Crystal  System  Functional  Remark  Result
gaseous MgCp(SH)  name: (cyclopentadienyl)(sulfanyl)magnesium  ωB97M-V//ωB97X-D3(BJ)  -  change in cation energy upon geometry optimization from the neutral structure -0.23 eV
gaseous ScMe  name: methylscandium  ωB97M-V//ωB97X-D3(BJ)  spin-contaminated; not a one-electron transition, so may not be a spectrum's first strong band  change in cation energy upon geometry optimization from the neutral structure 0.00 eV
gaseous Rh(OMe)3  name: trimethoxorhodium  ωB97M-V//ωB97X-D3(BJ)  -  change in cation energy upon geometry optimization from the neutral structure -0.53 eV; energy of the optimised anion relative to the vertically formed anion -1.23 eV
gaseous Ge(allyl)2  name: bis(allyl)germanium  ωB97M-V//ωB97X-D3(BJ)  -  change in cation energy upon geometry optimization from the neutral structure -0.41 eV